DFT results

GGA-PBEsol predicts that AlB2N3 in P-4m2 (at 4.5 GPa) has a volume of 7.1 Å³ per atom.

SevenNet-0 (machine-learned potential) gives monoclinic Na2ThPbSeS3 in Pm a volume of 26.3 Å³ per atom.

PET-MAD-S 1.6 (machine-learned potential) predicts that monoclinic Al2SSe2 in Cc (+1% biaxial strain parallel to (010)) has a volume of 24.7 Å³ per atom.

GGA-PBEsol gives cubic CaSn3Te4 in Pm-3m a volume of 31.1 Å³ per atom.

optB88-vdW predicts that cubic CsRbV2As4 in F-43m has a volume of 37.0 Å³ per atom.

r²SCAN gives half-Heusler MgPtSb in F-43m a volume of 20.7 Å³ per atom.

rVV10 predicts that monoclinic SnI3 in C2/m has a volume of 46.5 Å³ per atom.

r²SCAN+SOC gives tetragonal Pd4Se in P-42_1c a volume of 15.8 Å³ per atom.

PET-OMAD-S+D3(BJ) (machine-learned potential) predicts that trigonal HfSnS4 in P-3m1 has a volume of 20.7 Å³ per atom.

r²SCAN gives hexagonal Au2InGaO4 in P-6m2 a volume of 13.3 Å³ per atom.

mBEEF gives cubic Ba4O3 in P-43m a volume of 31.6 Å³ per atom.

GGA-PBEsol predicts that trigonal BaSr2Mg6N6 in P-31m has a volume of 14.7 Å³ per atom.

SOGGA predicts that rhombohedral ScInAl2N4 in R-3m (at 2.5 GPa) has a volume of 9.9 Å³ per atom.

r²SCAN gives tetragonal Pd4CuAl3 in P4/mmm a volume of 13.9 Å³ per atom.

GGA-PBEsol gives rhombohedral CsK2Au3Bi2 in R-3m a volume of 31.6 Å³ per atom.

SevenNet-0 (machine-learned potential) predicts that monoclinic Mg2Cd4S3Se3 in P2/m has a volume of 21.5 Å³ per atom.